Q: What does r2SCAN+rVV10 give for Cd substituting for Al (8-fold site) in NbCo2Al3 (P4/mmm) (1 in 12)?
A: The density of states within about 0.4 eV of the Fermi level is 0.469 states/eV per atom.

Q: What does LDA give for neutral Al on the Cu site in Al4CuAg (P3m1, No. 156) (24-atom host supercell)?
A: The density of states within about 0.4 eV of the Fermi level is 0.301 states/eV per atom.

Task: estimate the r2SCAN result for Zn substituting for Hf in rock-salt HfN (Fm-3m) (1 in 16).
Answer: density of states within about 0.4 eV of the Fermi level 0.280 states/eV per atom

Task: estimate the r2SCAN+SOC result for TiIrGe (P-62c).
Answer: density of states within about 0.4 eV of the Fermi level 0.370 states/eV per atom

Q: What does HSEsol give for O incorporated on the C sublattice in In2V4CN (P-3m1, No. 164) (substitution level 1/4)?
A: The density of states within about 0.4 eV of the Fermi level is 0.527 states/eV per atom.

Task: estimate the PBEsol result for Mo substituting for Bi in Y3Bi2S (P-3m1) (1 in 8).
Answer: density of states within about 0.4 eV of the Fermi level 0.457 states/eV per atom

Task: estimate the LDA result for Se incorporated on the Br sublattice in PdBr2 (P4_2/mnm, No. 136) (Se doping level: 25%).
Answer: density of states within about 0.4 eV of the Fermi level 0.617 states/eV per atom

Task: estimate the r2SCAN result for Si incorporated on the Ge sublattice (site 3 of 3) in Mn6ScGe6 (P6/mmm, No. 191) (substitution level 1/18).
Answer: density of states within about 0.4 eV of the Fermi level 0.387 states/eV per atom, spin polarisation near the Fermi level -17.95 %, net spin moment of the cell 37.99 μB and largest spin moment on one atom 2.477 μB

Q: What does r2SCAN give for Lu substituting for Cr in Cr (Im-3m) (1 in 32)?
A: The density of states within about 0.4 eV of the Fermi level is 0.641 states/eV per atom.

Task: estimate the optPBE-vdW result for Au incorporated on the Ta sublattice (site 1 of 2) in 6R-TaSe2 (substitution level 1/8).
Answer: density of states within about 0.4 eV of the Fermi level 0.551 states/eV per atom

Task: estimate the r2SCAN result for a neutral Si vacancy defect in Ni3Si (I4/mmm, No. 139) (32-atom host supercell) (remark: doubtful: the average over energy may be far from the value at the Fermi level itself, and can even change the other way).
Answer: density of states within about 0.4 eV of the Fermi level 0.949 states/eV per atom

Q: What does HSE06 give for Co2IrNb (P4/mmm, No. 123)?
A: The density of states within about 0.4 eV of the Fermi level is 0.353 states/eV per atom.

Q: What does rev-vdW-DF2 give for Al3Au2RhZrHf2 (Amm2, No. 38)?
A: The density of states within about 0.4 eV of the Fermi level is 0.537 states/eV per atom.

Q: What does r2SCAN+rVV10 give for a neutral Pd interstitial in IrPd3Ni4Si8 (Cm) (32-atom cell)?
A: The density of states within about 0.4 eV of the Fermi level is 0.272 states/eV per atom.

Q: What does r2SCAN give for Sn incorporated on the Si sublattice (next to 5 Si, 1 Ta and 4 W) in Mo2W2TaSi10 (I4/mmm, No. 139) (Sn doping level: 2.5%)?
A: The density of states within about 0.4 eV of the Fermi level is 0.164 states/eV per atom.

Task: estimate the r2SCAN+D3(BJ) result for Nb2PdS4Se2 (C2/m, No. 12).
Answer: density of states within about 0.4 eV of the Fermi level 0.156 states/eV per atom